formula; case; theory; remark; result
an O vacancy with added F near the interface of SiO2 on GaN(1-100); 0.7 Å into the amorphous SiO2 from interface 1; HSE; "one site in one model; not checked against measurements"; "dissociation energy for release of a free F atom, defect charge q = +1 in both initial and final states 6.08 eV; dissociation energy for release of a free F atom, defect charge q = 0 in both initial and final states 3.74 eV; F binding energy Eb (free-atom reference, EF at the GaN VBM, positive = bound) 5.76 eV; energy cost of removing the bound F as a free atom with EF at mid-gap of GaN 5.68 eV; F binding energy relative to the gas-phase atom (positive when bound, electron chemical potential at the GaN CBM) 4.07 eV"
F-decorated V_O near the interface between amorphous Al₂O₃ and the (2̄01) face of β-Ga₂O₃; 0.7 angstroms inside the Al₂O₃ (amorphous) from interface 2; HSE; "one site in one model; not checked against measurements"; "dissociation energy for release of a free F atom, defect charge q = +1 in both initial and final states 6.23 eV; binding energy (positive if bound) relative to a free F atom (Fermi level at the CBM of β-Ga2O3) 5.73 eV"